Q: What does PBEsol+DMFT give for NiO4V (space group C2/m)?
A: The highest long-lived on-site d-electron moment in the paramagnetic (PM) phase is 0.877 μB, the largest instantaneous d-shell magnetic moment is 1.450 μB and the quasiparticle mass enhancement is 3.054.

Task: estimate the PBEsol+DMFT result for AgCo7 (space group P-6m2).
Answer: highest long-lived on-site d-electron moment in the paramagnetic (PM) phase 1.014 μB, largest instantaneous d-shell magnetic moment 1.678 μB and quasiparticle mass enhancement 2.838

Task: estimate the PBEsol+DMFT result for Au3PdSn6 (space group P3m1).
Answer: highest long-lived on-site d-electron moment in the paramagnetic (PM) phase 0.011 μB, largest instantaneous d-shell magnetic moment 0.703 μB and quasiparticle mass enhancement 1.002

Q: What does PBEsol+DMFT give for Al3PtTi2 (space group Cmmm)?
A: The highest long-lived on-site d-electron moment in the paramagnetic (PM) phase is 0.281 μB, the largest instantaneous d-shell magnetic moment is 1.647 μB and the quasiparticle mass enhancement is 1.246.

Task: estimate the PBEsol+DMFT result for CoRh (space group P-3m1).
Answer: highest long-lived on-site d-electron moment in the paramagnetic (PM) phase 0.985 μB, largest instantaneous d-shell magnetic moment 1.722 μB and quasiparticle mass enhancement 2.263

Task: estimate the PBEsol+DMFT result for As2La2O2TiZn (space group P-4m2) (-1.5% axial strain in the [100] direction).
Answer: highest long-lived on-site d-electron moment in the paramagnetic (PM) phase 0.468 μB, largest instantaneous d-shell magnetic moment 1.696 μB and quasiparticle mass enhancement 1.338

Q: What does PBEsol+DMFT give for Na2AlNiO4 (space group P2/m) (at 2 GPa) (remark: not the ground state)?
A: The highest long-lived on-site d-electron moment in the paramagnetic (PM) phase is 0.965 μB, the largest instantaneous d-shell magnetic moment is 1.372 μB and the quasiparticle mass enhancement is 3.620.

Q: What does PBEsol+DMFT give for CrN5Ti4 (space group R-3m) (lattice fixed to that of Hf4CrN5)?
A: The highest long-lived on-site d-electron moment in the paramagnetic (PM) phase is 2.845 μB and the largest instantaneous d-shell magnetic moment is 3.074 μB.

Q: What does PBEsol+DMFT give for Co8Ti (space group I4/mmm) (-1.6% axial strain in the [001] direction)?
A: The highest long-lived on-site d-electron moment in the paramagnetic (PM) phase is 0.544 μB, the largest instantaneous d-shell magnetic moment is 1.610 μB and the quasiparticle mass enhancement is 1.863.

Q: What does PBEsol+DMFT give for VWS4 (space group C2/m)?
A: The highest long-lived on-site d-electron moment in the paramagnetic (PM) phase is 0.335 μB, the largest instantaneous d-shell magnetic moment is 1.817 μB and the quasiparticle mass enhancement is 1.234.

Q: What does PBEsol+DMFT give for FeBiO4 (space group I41/a) (at 1.5 GPa)?
A: The highest long-lived on-site d-electron moment in the paramagnetic (PM) phase is 3.109 μB and the largest instantaneous d-shell magnetic moment is 3.382 μB.

Q: What does PBEsol+DMFT give for Cu2GaFeO4 (space group P-6m2)?
A: The highest long-lived on-site d-electron moment in the paramagnetic (PM) phase is 4.733 μB and the largest instantaneous d-shell magnetic moment is 4.758 μB.

Task: estimate the PBEsol+DMFT result for D022 niobium trialuminide (space group I4/mmm).
Answer: highest long-lived on-site d-electron moment in the paramagnetic (PM) phase 0.000 μB, largest instantaneous d-shell magnetic moment 1.700 μB and quasiparticle mass enhancement 1.085

Task: estimate the PBEsol+DMFT result for Mo3S2Se2 (space group C2/m) (lattice fixed to that of Bi3Se2S2).
Answer: highest long-lived on-site d-electron moment in the paramagnetic (PM) phase 3.958 μB and largest instantaneous d-shell magnetic moment 4.070 μB

Task: estimate the PBEsol+DMFT result for GaN2NiTi4 (space group P-6m2) (under uniaxial strain of -1.5% in the [1-100] direction, other dimensions fixed).
Answer: highest long-lived on-site d-electron moment in the paramagnetic (PM) phase 0.120 μB, largest instantaneous d-shell magnetic moment 1.548 μB and quasiparticle mass enhancement 1.215

Task: estimate the PBEsol+DMFT result for Ba2RuFeO6 (space group Fm-3m) (-0.75% uniaxial strain along [111]).
Answer: highest long-lived on-site d-electron moment in the paramagnetic (PM) phase 4.625 μB and largest instantaneous d-shell magnetic moment 4.662 μB

Task: estimate the PBEsol+DMFT result for Co3Ti2Zn (space group P-3m1) (lattice fixed to that of Mn2Co3Zn).
Answer: highest long-lived on-site d-electron moment in the paramagnetic (PM) phase 0.316 μB, largest instantaneous d-shell magnetic moment 1.623 μB and quasiparticle mass enhancement 1.444

Task: estimate the PBEsol+DMFT result for hexagonal Laves phase Co3GeMn2 (space group P6_3/mmc).
Answer: highest long-lived on-site d-electron moment in the paramagnetic (PM) phase 3.622 μB and largest instantaneous d-shell magnetic moment 3.765 μB

Task: estimate the PBEsol+DMFT result for HfIrPd (space group Cmcm).
Answer: highest long-lived on-site d-electron moment in the paramagnetic (PM) phase 0.008 μB, largest instantaneous d-shell magnetic moment 0.772 μB and quasiparticle mass enhancement 1.013

Task: estimate the PBEsol+DMFT result for Al3CrNi2 (space group P4/mmm) (under biaxial strain of +2% in the (001) plane) (remark: not the ground state).
Answer: highest long-lived on-site d-electron moment in the paramagnetic (PM) phase 2.553 μB and largest instantaneous d-shell magnetic moment 3.058 μB

Q: What does PBEsol+DMFT give for CoCu11 (space group C2/m)?
A: The highest long-lived on-site d-electron moment in the paramagnetic (PM) phase is 1.211 μB, the largest instantaneous d-shell magnetic moment is 1.675 μB and the quasiparticle mass enhancement is 2.522.

Task: estimate the PBEsol+DMFT result for B11 AuTi (-1.6% axial strain in the [001] direction).
Answer: highest long-lived on-site d-electron moment in the paramagnetic (PM) phase 0.095 μB, largest instantaneous d-shell magnetic moment 1.660 μB and quasiparticle mass enhancement 1.161

Q: What does PBEsol+DMFT give for Ni2W2Si3Ge (space group P4mm) (+4.5% shear strain between [100] and [001])?
A: The highest long-lived on-site d-electron moment in the paramagnetic (PM) phase is 0.054 μB, the largest instantaneous d-shell magnetic moment is 0.972 μB and the quasiparticle mass enhancement is 1.056.

Q: What does PBEsol+DMFT give for CoPdPt2 (space group P4/mmm)?
A: The highest long-lived on-site d-electron moment in the paramagnetic (PM) phase is 1.327 μB, the largest instantaneous d-shell magnetic moment is 1.807 μB and the quasiparticle mass enhancement is 2.256.

Task: estimate the PBEsol+DMFT result for FeNi3PdTi3 (space group P4mm).
Answer: highest long-lived on-site d-electron moment in the paramagnetic (PM) phase 2.536 μB and largest instantaneous d-shell magnetic moment 2.750 μB

Task: estimate the PBEsol+DMFT result for In2OTi6 (space group P-3m1) (initial structure: C2/m).
Answer: highest long-lived on-site d-electron moment in the paramagnetic (PM) phase 0.289 μB, largest instantaneous d-shell magnetic moment 1.669 μB and quasiparticle mass enhancement 1.375

Task: estimate the PBEsol+DMFT result for Cl2F6Fe (space group R-3) (lattice fixed to that of OsCl2F6).
Answer: highest long-lived on-site d-electron moment in the paramagnetic (PM) phase 2.960 μB and largest instantaneous d-shell magnetic moment 3.179 μB

Task: estimate the PBEsol+DMFT result for CuPPd5 (space group P4/mmm).
Answer: highest long-lived on-site d-electron moment in the paramagnetic (PM) phase 0.017 μB, largest instantaneous d-shell magnetic moment 0.704 μB and quasiparticle mass enhancement 1.022

Q: What does PBEsol+DMFT give for MnPt14Sn (space group P4/mmm)?
A: The highest long-lived on-site d-electron moment in the paramagnetic (PM) phase is 3.686 μB and the largest instantaneous d-shell magnetic moment is 3.797 μB.

Task: estimate the PBEsol+DMFT result for Mn2Ga2Si (space group P-3m1) (-2% biaxial strain in the (0001) plane).
Answer: highest long-lived on-site d-electron moment in the paramagnetic (PM) phase 1.308 μB, largest instantaneous d-shell magnetic moment 2.261 μB and quasiparticle mass enhancement 2.811

Task: estimate the PBEsol+DMFT result for Al4Cr3Mn4Mo4W (space group P-43m).
Answer: highest long-lived on-site d-electron moment in the paramagnetic (PM) phase 1.107 μB, largest instantaneous d-shell magnetic moment 2.266 μB and quasiparticle mass enhancement 1.984

Task: estimate the PBEsol+DMFT result for Co7Ni2 (space group P-31m).
Answer: highest long-lived on-site d-electron moment in the paramagnetic (PM) phase 0.971 μB, largest instantaneous d-shell magnetic moment 1.659 μB and quasiparticle mass enhancement 2.341